KCdGeP2 [P-1] was studied in r2SCAN+rVV10, where its electron density-of-states effective mass equals 0.76 m₀, its effective density of states for electrons at T = 300 K equals 1.7e+19 cm⁻³, its energy separation to the next conduction band equals 0.53 eV, its hole mass equals 1.0 m₀, its hole density-of-states effective mass equals 2.1 m₀ and its N$_V$ (300 K) equals 7.8e+19 cm⁻³.

Cu2HfSe3 [C2/m] was studied in r²SCAN, where its electron density-of-states effective mass equals 1.1 m₀, its effective density of states for electrons at T = 300 K equals 2.8e+19 cm⁻³, its energy separation to the next conduction band equals 0.49 eV, its hole mass equals 0.96 m₀, its hole density-of-states effective mass equals 2.1 m₀ and its N$_V$ (300 K) equals 7.6e+19 cm⁻³.

Within r2SCAN+rVV10, C$_{18}$H$_{15}$ClN$_2$O$_2$S [#2] is found to have an electron density-of-states effective mass of 5.2 m₀, an effective density of states for electrons at T = 300 K of 2.9e+20 cm⁻³, an energy separation to the next conduction band of 0.05 eV, a hole mass of 6.3 m₀, a hole density-of-states effective mass of 8.7 m₀ and a N$_V$ (300 K) of 6.5e+20 cm⁻³.

Within r2SCAN+rVV10, Cs$_2$TeAt$_6$ [#225] is found to have an electron density-of-states effective mass of 0.44 m₀, an effective density of states for electrons at T = 300 K of 7.4e+18 cm⁻³, an energy separation to the next conduction band of 1.62 eV, a hole mass of 0.98 m₀, a hole density-of-states effective mass of 3.7 m₀ and a N$_V$ (300 K) of 1.8e+20 cm⁻³.

Within r2SCAN+rVV10, C13H12AlCl3N2 [P-1] is found to have an electron density-of-states effective mass of 5.1 m₀, an effective density of states for electrons at T = 300 K of 2.9e+20 cm⁻³, an energy separation to the next conduction band of 0.04 eV, a hole mass of 21 m₀, a hole density-of-states effective mass of 12 m₀ and a N$_V$ (300 K) of 1e+21 cm⁻³.

Within r²SCAN, Li$_3$USn$_2$S$_6$ [#12] is found to have an electron density-of-states effective mass of 8.4 m₀, an effective density of states for electrons at T = 300 K of 6.1e+20 cm⁻³, a separation between the lowest conduction band and the next one of the same spin of 0.00 eV, a hole mass of 0.67 m₀, a hole density-of-states effective mass of 0.98 m₀ and a N$_V$ (300 K) of 2.4e+19 cm⁻³.

Within r2SCAN+U+rVV10, InTiVI6 [C2] is found to have an electron density-of-states effective mass of 4.7 m₀, an effective density of states for electrons at T = 300 K of 2.5e+20 cm⁻³, a separation between the lowest conduction band and the next one of the same spin of 0.02 eV, a separation between the spin-up and spin-down conduction band minima of 0.76 eV, a hole mass of 0.53 m₀ and a hole density-of-states effective mass of 0.44 m₀.

LiTlNbF$_6$ [#163] was studied in r²SCAN, where its electron density-of-states effective mass equals 17 m₀, its effective density of states for electrons at T = 300 K equals 1.8e+21 cm⁻³, its separation between the lowest conduction band and the next one of the same spin equals 0.00 eV, its separation between the spin-up and spin-down conduction band minima equals 0.45 eV, its hole density-of-states effective mass equals 26 m₀ and its N$_V$ (300 K) equals 3.4e+21 cm⁻³.

BaYCuS$_3$ [#63] was studied in r²SCAN, where its electron density-of-states effective mass equals 0.66 m₀, its effective density of states for electrons at T = 300 K equals 1.4e+19 cm⁻³, its energy separation to the next conduction band equals 0.51 eV, its hole mass equals 1.0 m₀, its hole density-of-states effective mass equals 1.1 m₀ and its N$_V$ (300 K) equals 3e+19 cm⁻³.

Within r2SCAN+U+rVV10, RbCoBr$_2$F [#11] is found to have an electron density-of-states effective mass of 17 m₀, an effective density of states for electrons at T = 300 K of 1.8e+21 cm⁻³, a separation between the lowest conduction band and the next one of the same spin of 0.00 eV, a hole mass of 9.8 m₀, a hole density-of-states effective mass of 9.3 m₀ and a N$_V$ (300 K) of 7.2e+20 cm⁻³.

Within r²SCAN, RbNaPbF$_6$ [#149] is found to have an electron density-of-states effective mass of 1.3 m₀, an effective density of states for electrons at T = 300 K of 3.6e+19 cm⁻³, an energy separation to the next conduction band of 4.70 eV, a hole mass of 25 m₀, a hole density-of-states effective mass of 33 m₀ and a N$_V$ (300 K) of 4.7e+21 cm⁻³.

Na3AcBi2S6 [C2/m] was studied in r2SCAN+rVV10, where its electron density-of-states effective mass equals 1.8 m₀, its effective density of states for electrons at T = 300 K equals 6.2e+19 cm⁻³, its energy separation to the next conduction band equals 0.47 eV, its hole mass equals 1.1 m₀, its hole density-of-states effective mass equals 3.6 m₀ and its N$_V$ (300 K) equals 1.7e+20 cm⁻³.